crystal, space group, case, theory, remark, result
gas-phase reaction PMe2(OH) → PMe2 + OH, -, -, a collision-limit estimate on ωB97M-V//PBE0-D3(BJ), not checked against measurements, "maximum possible log10 k∞ at 200 °C, k∞ in s⁻¹ -26.9; maximum possible log10 k∞ at 300 °C, k∞ in s⁻¹ -19.1; maximum possible log10 k∞ at 400 °C, k∞ in s⁻¹ -13.6"
diamond-cubic Ge, "Fd-3m, No. 227", "diffusion of interstitial carbon, path: the lowest for long-range travel, charge 0", PBEsol, the same calculation in r2SCAN missed its lab check, "activation volume for migration (positive when the barrier increases with pressure) 3.0 Å^3; dE_m/dε for in-plane biaxial strain, (001) plane (ε > 0 in tension, min. over orientations) -31 meV/%; highest slope of migration energy vs. tensile biaxial strain in the (001) plane among hop orientations 18 meV/%; smallest signed change in migration barrier per unit tensile strain over all orientations, uniaxial stress along [110] -58 meV/%; upper limit over orientations of the slope of hopping barrier versus tensile strain, uniaxial loading along [110] 33 meV/%"
hydroxylated m-HfO2(001) with 7.6 bridging OH/nm², -, "band of the antisymmetric C-H stretch of CH3 bonded to Si (6 modes per cell) at the reacting site after the step O-H* + SiMe3(NMe2) → O-SiMe3* + HNMe2, 1.1 nm² cell", r2SCAN+rVV10, not checked against measurements; the product may have lower forms, infrared intensity per cell for polarization perpendicular to the surface 22 km/mol
gaseous InH3(AsH3)⁻, -, "doublet, anion of: (arsine)trihydridoindium", ωB97X-D3(BJ), -, Hirshfeld partial charge on indium 0.02 e; partial charge (Hirshfeld) per terminal H on the central In -0.22 e; Hirshfeld charge on the arsine ligand -0.36 e; unpaired spin population on indium from Hirshfeld analysis 0.32; Hirshfeld spin population on each terminal H atom bonded to the central In 0.02; Hirshfeld spin population on the arsine ligand 0.59